{"compound": "unpassivated germanium (100) in the p(2×2) tilted-dimer structure", "system": "surface Ge atom (bonded to 3 Ge, and to Ge of the adsorbate; 0.4 Å below the adsorbate-free surface's top heavy atom) beside reacted GeH4 (split into GeH3 (on Ge) and H (on Ge)), coverage 0.78 per nm²", "method": "r2SCAN ΔSCF on r2SCAN+rVV10 geometries", "remark": "its lab check passed, but had no case like this; a 3p hole stands in for the 3d one; other products may be lower", "germanium 3d5/2 ionisation energy referred to the adsorbate-free surface's vacuum level after calibration against a single measured line [eV]": 34.02, "ΔE_B(Ge 3d5/2) relative to the substrate line [eV]": 0.22, "Ge 3d5/2 XPS shift due to initial-state effects, measured from the substrate's own peak [eV]": 0.17, "final-state term of ΔE_B(Ge 3d5/2) relative to the substrate peak [eV]": 0.05}